{"compound": "Heusler ErPd2In", "method": "HSE06 hybrid DFT", "net moment [μB per atom]": 0.79}
{"compound": "VPd3", "space_group": "P63/mmc", "system": "(0001) surface, 8.8 Å film", "method": "HISS", "remark": "doubtful: the cells may be in different spin or electronic states, so their differences needn't come from the stated change", "net moment [μB per atom]": 0.65}
{"compound": "Cr3Ru", "space_group": "P4/mmm", "system": "(110) surface, 8.0 Å film", "method": "GGA-PBEsol", "remark": "doubtful", "net moment [μB per atom]": 0.23}
{"compound": "Pt4Ni5", "system": "(100)-oriented film, ≈8-Å-thick layer, film plane {110} in the underlying cubic frame", "method": "GGA-PBEsol", "net moment [μB per atom]": 0.58}
{"compound": "CdMn2Br6", "space_group": "C2/m, #12", "system": "freestanding sheet, 1L", "method": "TM", "net moment [μB per atom]": 1.11}
{"compound": "GdCrO4", "system": "(110)-oriented film, film thickness ~10 Å", "method": "r2SCAN meta-GGA", "net moment [μB per atom]": 1.33}
{"compound": "Sc2CoGa", "space_group": "Fm-3m", "system": "(110) surface, 4.5 Å film", "method": "HSE06 hybrid DFT", "remark": "not the ground state", "net moment [μB per atom]": 0.02}
{"compound": "FeCo4Ge(100)", "space_group": "C2/m, #12", "system": "thickness t = 14.9 Å", "method": "r2SCAN meta-GGA", "net moment [μB per atom]": 1.50}
{"compound": "Mn2Co2SiGe", "space_group": "P-6m2", "system": "(11-20) surface, 7.9 Å film", "method": "vdW-DF2", "net moment [μB per atom]": 0.94}
{"compound": "NpPd2Si2", "space_group": "I4/mmm", "method": "HISS", "remark": "not the ground state", "net moment [μB per atom]": 0.87}
{"compound": "CoCu5Al4", "space_group": "C2/m", "method": "r2SCAN meta-GGA", "net moment [μB per atom]": 0.16}
{"compound": "PuRu(110)", "space_group": "Pm-3m, #221", "system": "thickness t = 7.0 Å", "method": "PBEsol+SOC", "remark": "doubtful", "net moment [μB per atom]": 1.95}
{"compound": "MnBeTe2", "space_group": "Cm, #8", "method": "PBEsol+SOC", "remark": "not the ground state", "net moment [μB per atom]": 1.25}
{"compound": "EuZn2SiGe", "space_group": "Cmcm", "method": "BLYP+U+SOC", "net moment [μB per atom]": 1.40}
{"compound": "Cr2Rh3Pt4(001)", "space_group": "C2/m, #12", "system": "thickness t = 22.9 Å", "method": "DFT-LDA", "remark": "not the ground state", "net moment [μB per atom]": 0.36}
{"compound": "MnCoB2(010)", "space_group": "Pmc21, #26", "system": "thickness t = 4.0 Å", "method": "GGA-PBEsol", "net moment [μB per atom]": 0.98}
{"compound": "RbNiBr3", "space_group": "P63/mmc, #194", "method": "optPBE-vdW", "remark": "not the ground state", "net moment [μB per atom]": 0.40}
{"compound": "Co8Al(100)", "space_group": "I4/mmm, #139", "system": "thickness t = 11.1 Å", "method": "r2SCAN+rVV10", "net moment [μB per atom]": 1.57}
{"compound": "Fe2Ir5Ni2", "space_group": "C2/m, #12", "method": "HISS", "remark": "not the ground state", "net moment [μB per atom]": 1.18}
{"compound": "KMoPO5Cl(100)", "space_group": "P4/nmm, #129", "system": "thickness t = 12.9 Å", "method": "rMS-RPBEl", "net moment [μB per atom]": 0.11}
{"compound": "ZrTiSn(100)", "space_group": "I4/mmm, #139", "system": "thickness t = 7.9 Å", "method": "HISS", "remark": "doubtful", "net moment [μB per atom]": 0.65}
{"compound": "RuCo3(10-10)", "space_group": "P-3m1, #164", "system": "thickness t = 4.4 Å", "method": "GGA-PBEsol", "net moment [μB per atom]": 1.26}
{"compound": "Fe7InN2", "space_group": "Fm-3m, #225", "method": "HSE06 hybrid DFT", "net moment [μB per atom]": 1.82}
{"compound": "Ni8P", "space_group": "I4/mmm, #139", "method": "WC", "net moment [μB per atom]": 0.27}